First-principles data

PET-MAD-S 1.6 (machine-learned potential) run on Sn2CGe (No. 156) finished: formation enthalpy = 0.63 eV atom⁻¹
r2SCAN+rVV10 run on HgSO4 (Pmn21) finished: formation enthalpy = -1.21 eV atom⁻¹ [experiment: formation enthalpy = -704.17 kJ/mol (298 K)]